La2SeCl2 in R-3m / linear response in r2SCAN / total EPC strength: 0.49
Ti8CN3 in Cmmm, spin-orbit: if heavy / linear response in r2SCAN / total EPC strength: 0.31
LaRhGa4 in Cmcm / linear response in r2SCAN / total EPC strength: 0.43
Sc4ZrN5 in I4/m, spin-orbit: if heavy / linear response in r2SCAN / total EPC strength: 0.26
ScMgIn in P63/mmc / linear response in r2SCAN / total EPC strength: 0.09
CsCl-type LaIn / linear response in r2SCAN / total EPC strength: 0.25
Zr2As3Se in P4mm / linear response in r2SCAN / total EPC strength: 0.33
Sc5Zr3N8 in R-3m / linear response in r2SCAN / total EPC strength: 0.37
Y2PS in R-3m, spin-orbit: if heavy / linear response in r2SCAN / total EPC strength: 0.29
Ho3GeSe2 in Immm / linear response in r2SCAN / total EPC strength: 0.25
Ta4N5 in I4/m / linear response in PBEsol / total EPC strength: 0.69
BaPdGa6 in P4/mmm / linear response in PBEsol / total EPC strength: 0.45
Pt7InGe2 in I4/mmm / linear response in PBEsol / total EPC strength: 0.34
Ti4WC5 in C2/m / linear response in r2SCAN / total EPC strength: 0.49
ScHf5N5 in C2/m / linear response in r2SCAN / total EPC strength: 0.53
ZrTiN2 in P4/mmm / linear response in r2SCAN / total EPC strength: 1.05
InSb2Te4 in R-3m / linear response in r2SCAN / total EPC strength: 1.28
V4C3 in Cmmm / linear response in r2SCAN / total EPC strength: 0.49
Ti4Al2CO in P-3m1, spin-orbit: if heavy / linear response in r2SCAN / total EPC strength: 0.36
Pt2CuIn in P4/mmm / linear response in r2SCAN / total EPC strength: 0.16
LaRhGa4Ge2 in R-3m, spin-orbit: if heavy / linear response in r2SCAN / total EPC strength: 0.51
Hf5BN4 in I4/m / linear response in r2SCAN / total EPC strength: 0.51
Ti8ON3 in C2/m / linear response in r2SCAN / total EPC strength: 0.76
rock-salt TiN / linear response in PBEsol / total EPC strength: 0.66